Within r2SCAN, MgCd2InPd6Si2 (R3m, #160) is found to have a density of 8.933 g/cm³, a mean distance to the nearest neighbour of 2.573 Å, a lattice constant a of 5.501 Å, a lattice constant c of 22.53 Å, a mean distance from Mg to its 16 nearest neighbours of 3.087 Å and a mean distance from In to its 16 nearest neighbours of 3.090 Å.
Within PBEsol, CoGe4 (cobalt germanide) (Ccce, #68) is found to have a density of 7.335 g/cm³, a mean distance to the nearest neighbour of 2.420 Å, a lattice constant a of 5.560 Å, a lattice constant b of 10.35 Å, a lattice constant c of 5.499 Å and a mean distance from the Ge site to its 9 nearest neighbours of 2.734 Å.
ScZrRuAu intermetallic (P4mm, #99) was studied in r2SCAN, where its density equals 9.851 g/cm³, its mean distance to the nearest neighbour equals 2.827 Å, its lattice constant a equals 3.276 Å, its lattice constant c equals 6.819 Å and its mean distance from the Au site to its 8 nearest neighbours equals 2.945 Å.
Within r2SCAN, CsCuClI (Cmcm, #63) is found to have a density of 4.448 g/cm³, a mean distance to the nearest neighbour of 2.718 Å, a lattice constant a of 4.489 Å, a lattice constant b of 15.79 Å, a lattice constant c of 7.559 Å and a mean distance from I to its 2 nearest neighbours of 2.609 Å.
Within PBEsol, TaWN2 (tantalum tungsten nitride) (P31m, #157) is found to have a density of 14.86 g/cm³, a mean distance to the nearest neighbour of 2.054 Å, a lattice constant a of 5.140 Å, a lattice constant c of 5.755 Å and a mean distance from the W site to its first shell of neighbours of 2.097 Å.
Pt3GeSi2 (Cm, #8) was studied in r2SCAN, where its density equals 12.16 g/cm³, its mean distance to the nearest neighbour equals 2.462 Å, its lattice constant a equals 6.871 Å, its lattice constant b equals 3.969 Å, its lattice constant c equals 7.512 Å and its β of the conventional cell equals 107.8 °.
Tl2TeCl2Br4 (I4/m, #87) was studied in PBEsol, where its density equals 5.531 g/cm³, its mean distance to the nearest neighbour equals 2.796 Å, its lattice constant a equals 7.283 Å, its lattice constant c equals 10.49 Å and its mean distance from the Tl site to its 12 nearest neighbours equals 3.676 Å.
NaLiO (sodium lithium oxide) (F-43m, #216) was studied in r2SCAN, where its density equals 2.248 g/cm³, its mean distance to the nearest neighbour equals 2.225 Å, its lattice constant a equals 5.139 Å and its mean distance from the Na site to its 4 nearest neighbours equals 2.225 Å.
Within PBEsol, BaSr2NiS2O2 (P1, #1) is found to have a density of 4.398 g/cm³, a mean distance to the nearest neighbour of 2.251 Å, a lattice constant a of 7.437 Å, a lattice constant b of 7.583 Å, a lattice constant c of 7.744 Å and a mean distance from O to its nearest neighbour of 1.820 Å.
BAlNAs (R3m, #160) was studied in PBEsol, where its density equals 4.242 g/cm³, its mean distance to the nearest neighbour equals 1.850 Å, its lattice constant a equals 2.947 Å, its lattice constant c equals 39.59 Å and its mean distance from the B site to its first shell of neighbours equals 1.687 Å.
WB2 (tungsten boride) (R-3m, #166) was studied in r2SCAN, where its density equals 12.46 g/cm³, its mean distance to the nearest neighbour equals 1.935 Å, its lattice constant a equals 3.010 Å, its lattice constant c equals 20.94 Å and its mean distance from the W site to its 10 nearest neighbours equals 2.340 Å. When WB2 (hexagonal) is measured, the density is 12.75 g/cm³.
Sr2Au4ZnGaIn2 (C222, #21) was studied in PBEsol, where its density equals 9.734 g/cm³, its mean distance to the nearest neighbour equals 2.840 Å, its lattice constant a equals 6.121 Å, its lattice constant b equals 12.03 Å, its lattice constant c equals 6.154 Å and its mean distance from the Sr site to its 16 nearest neighbours equals 3.533 Å.
ZrVP (zirconium vanadium phosphide) (I4/mmm, #139) was studied in r2SCAN, where its density equals 6.210 g/cm³, its mean distance to the nearest neighbour equals 2.566 Å, its lattice constant a equals 3.650 Å, its lattice constant c equals 13.90 Å and its mean distance from the P site to its 9 nearest neighbours equals 2.616 Å.
Within r2SCAN, SrPd2Ge2 (strontium palladium germanide) (I4/mmm, #139) is found to have a density of 7.438 g/cm³, a mean distance to the nearest neighbour of 2.696 Å, a lattice constant a of 4.403 Å, a lattice constant c of 10.27 Å and a mean distance from the Pd site to its 4 nearest neighbours of 2.524 Å. In the lab, it shows a = 4.422, c = 10.131 Å (ThCr2Si2 type, polycrystal, powder X-ray diffraction).
Within HSE06, AgGa5S4Se4 (P-42m, #111) is found to have a density of 4.481 g/cm³, a mean distance to the nearest neighbour of 2.364 Å, a lattice constant a of 5.377 Å, a lattice constant c of 11.54 Å and a mean distance from Ga to its 4 nearest neighbours of 2.357 Å.
Within HSE06, AgZnAlTe3 (silver zinc aluminum telluride) (Cm, #8) is found to have a density of 5.332 g/cm³, a mean distance to the nearest neighbour of 2.644 Å, a lattice constant a of 14.61 Å, a lattice constant b of 4.358 Å, a lattice constant c of 6.329 Å and a β of the conventional cell of 115.7 °.
Within r2SCAN, Lu6SeS12 (R-3) is found to have a density of 5.943 g/cm³, a mean distance to the nearest neighbour of 2.575 Å, a lattice constant a of 11.42 Å, a lattice constant c of 11.23 Å and a mean distance from the Se site to its 6 nearest neighbours of 2.604 Å.
ScPt2Ag intermetallic (I4/mmm, #139) was studied in r2SCAN, where its density equals 13.69 g/cm³, its mean distance to the nearest neighbour equals 2.831 Å, its lattice constant a equals 4.116 Å, its lattice constant c equals 7.777 Å and its mean distance from the Ag site to its 12 nearest neighbours equals 2.858 Å.
Li3AgSn2O6 (P21) was studied in r2SCAN, where its density equals 4.731 g/cm³, its mean distance to the nearest neighbour equals 1.988 Å, its lattice constant a equals 6.629 Å, its lattice constant b equals 4.642 Å, its lattice constant c equals 10.54 Å and its β of the conventional cell equals 91.01 °.
Within HSE06, MgY2GeO6 (R-3, #148) is found to have a density of 5.631 g/cm³, a mean distance to the nearest neighbour of 1.966 Å, a lattice constant a of 5.418 Å, a lattice constant c of 12.90 Å and a mean distance from the Y site to its 3 nearest neighbours of 2.218 Å.
PtSbTe (Pmn21) was studied in r2SCAN, where its density equals 9.805 g/cm³, its mean distance to the nearest neighbour equals 2.699 Å, its lattice constant a equals 4.179 Å, its lattice constant b equals 5.477 Å, its lattice constant c equals 6.577 Å and its mean distance from the Pt site to its 6 nearest neighbours equals 2.729 Å.
Within r²SCAN+rVV10, ordered W0.5Mo0.5O2 (R3m, #160) is found to have a density of 8.477 g/cm³, a mean distance to the nearest neighbour of 2.029 Å, a lattice constant a of 2.807 Å, a lattice constant c of 29.61 Å and a mean distance from the O site to its 3 nearest neighbours of 2.029 Å.
LuB6 (lutetium boride) (Pm-3m, #221) was studied in PBEsol, where its density equals 5.964 g/cm³, its mean distance to the nearest neighbour equals 1.805 Å, its lattice constant a equals 4.057 Å and its mean distance from the Lu site to its 24 nearest neighbours equals 2.979 Å. Experiment gives LuB6 (Pm-3m) a density of 5.74 g/cm³ (X-ray) and a = 4.11 Å (cubic, CsCl type).
Within r2SCAN, ZnInGaGeN4 (Pm, #6) is found to have a density of 6.330 g/cm³, a mean distance to the nearest neighbour of 1.909 Å, a lattice constant a of 4.611 Å, a lattice constant b of 3.249 Å, a lattice constant c of 6.629 Å and a β of the conventional cell of 90.19 °.
Ca2PtAu3 intermetallic (R-3m, #166) was studied in r2SCAN, where its density equals 11.76 g/cm³, its mean distance to the nearest neighbour equals 2.939 Å, its lattice constant a equals 5.558 Å, its lattice constant c equals 13.72 Å and its mean distance from the Au site to its 6 nearest neighbours equals 2.784 Å.
Within r2SCAN, RbPtH2 (rubidium platinum hydride) (Cmcm, #63) is found to have a density of 5.814 g/cm³, a mean distance to the nearest neighbour of 2.026 Å, a lattice constant a of 5.480 Å, a lattice constant b of 11.07 Å, a lattice constant c of 5.321 Å and a mean distance from the Rb site to its 8 nearest neighbours of 3.124 Å.
ScZn2Al intermetallic (P4/mmm, #123) was studied in r2SCAN, where its density equals 5.083 g/cm³, its mean distance to the nearest neighbour equals 2.855 Å, its lattice constant a equals 4.061 Å, its lattice constant c equals 4.016 Å and its mean distance from the Al site to its 12 nearest neighbours equals 2.861 Å.
hcp Pd (P63/mmc, #194) was studied in PBEsol, where its density equals 12.10 g/cm³, its mean distance to the nearest neighbour equals 2.719 Å, its lattice constant a equals 2.719 Å, its lattice constant c equals 4.562 Å and its mean distance from the Pd site to its 12 nearest neighbours equals 2.744 Å. When Pd (Fm-3m) is measured, the density is 12 g/cm³ (near STP).
ordered Cd0.5Zn0.5S (Pmn21, #31) was studied in HSE06, where its density equals 4.454 g/cm³, its mean distance to the nearest neighbour equals 2.394 Å, its lattice constant a equals 3.978 Å, its lattice constant b equals 8.032 Å, its lattice constant c equals 5.646 Å and its mean distance from the Cd site to its 4 nearest neighbours equals 2.533 Å.
Within r2SCAN, ordered PbS0.25Te0.75 (R3m, #160) is found to have a density of 6.041 g/cm³, a mean distance to the nearest neighbour of 2.960 Å, a lattice constant a of 4.342 Å, a lattice constant c of 62.80 Å and a mean distance from the Pb site to its 4 nearest neighbours of 3.138 Å.
Y2ZrTaAs2 (yttrium zirconium tantalum arsenide) (Immm, #71) was studied in r2SCAN, where its density equals 7.795 g/cm³, its mean distance to the nearest neighbour equals 2.872 Å, its mean distance from Zr to its 8 nearest neighbours equals 2.871 Å and its mean distance from Ta to its 8 nearest neighbours equals 2.839 Å.
Sn5Si2C (Cmm2) was studied in r2SCAN, where its density equals 5.388 g/cm³, its mean distance to the nearest neighbour equals 2.275 Å, its lattice constant a equals 7.378 Å, its lattice constant b equals 8.575 Å, its lattice constant c equals 6.448 Å and its mean distance from the Sn site to its first shell of neighbours equals 2.707 Å.